Calculated properties

* CdHgZn2S4 (Cm), -3% biaxial strain in the (100) plane, other dimensions held: PBEsol harmonic average of the effective mass of holes over crystal directions 0.288 m₀, mean in-plane stress σ_∥ (positive = tensile) -4.994 GPa